Calculated properties

At the DFT-PBEsol level, tetragonal MgCd2ZnSe4 [P-42m] (remark: without LO-TO splitting) shows a highest Γ-point phonon frequency of 282 cm-1.

According to DFT-r2SCAN, rhombohedral MgCd2Zn3O6 [R3] (remark: without LO-TO splitting) has a highest Γ-point phonon frequency of 578 cm-1.

At the DFT-HSE06 level, orthorhombic Ca3SiO [Imma] (remark: without LO-TO splitting) shows a highest Γ-point phonon frequency of 388 cm-1.

According to MACE-MPA-0 (machine-learned potential), cubic ZnLaYAl [F-43m] (remark: without LO-TO splitting) has a highest Γ-point phonon frequency of 197 cm-1.

At the DFT-r2SCAN level, YGeS [P4/nmm] (remark: without LO-TO splitting) shows a highest Γ-point phonon frequency of 285 cm-1.

According to r2SCAN+rVV10, triclinic NiSe6Br2 [P-1] (lattice fixed to that of PdSe6Br2) (remark: without LO-TO splitting) has a highest Γ-point phonon frequency of 315 cm-1.

According to rVV10, rhombohedral BTe [R-3m] (remark: without LO-TO splitting) has a highest Γ-point phonon frequency of 974 cm-1.

According to DFT-r2SCAN, tetragonal Be2MgHgSe4 [I-4] (lattice fixed to that of Be2CdHgSe4) (remark: without LO-TO splitting) has a highest Γ-point phonon frequency of 480 cm-1.